HISS gives BaSiF6 (R-3m) (+1% uniaxial strain along [0001]) a theoretical energy band gap of 11.38 eV.

OFR2 predicts that CdLa3O (Pm-3m) (+2% uniaxial strain along [110], other dimensions held) has a theoretical energy band gap of 0.00 eV.

DFT-HSE06 predicts that Al4Cu (R-3m) (same cell size and shape as AgAl4) has a theoretical energy band gap of 0.00 eV.

HSE12s predicts that Zn5S3SeTe (R3m) (biaxially strained by -1.5% in the (10-10) plane) has a theoretical energy band gap of 1.24 eV.